{"compound": "BiLi5O5", "space_group": "C2/m", "method": "TASK", "mean electron mass [m_e]": 0.72}
{"compound": "In2Al2STe3", "space_group": "P3m1", "system": "+2% biaxial strain in the (0001) plane, other dimensions held", "method": "r2SCAN+D3(BJ)", "mean electron mass [m_e]": 0.19}
{"compound": "Xe (xenon)", "space_group": "P6_3/mmc", "method": "LDA", "mean electron mass [m_e]": 0.33}
{"compound": "C3H7NO2Se", "space_group": "P2_12_12_1", "method": "r2SCAN+D3(BJ)", "mean electron mass [m_e]": 1.96}
{"compound": "CCl3F3Ge", "space_group": "C2/m", "system": "same cell size and shape as CCl3F3Si", "method": "HSE06+D3(BJ)", "remark": "doubtful", "mean electron mass [m_e]": 2.08}
{"compound": "Al5Ga2P7", "space_group": "R3m", "method": "PBEsol", "mean electron mass [m_e]": 0.34}
{"compound": "OsO2F4", "space_group": "P6_1", "system": "biaxially strained by +1% in the (0001) plane", "method": "HSE06+D3(BJ)", "mean electron mass [m_e]": 4.62}
{"compound": "C2H8N6NiS2", "space_group": "P2_1/c", "system": "at 4 GPa", "method": "r2SCAN+rVV10", "remark": "doubtful: the result may have an error that comes from the set-up or the analysis", "mean electron mass [m_e]": 2.98}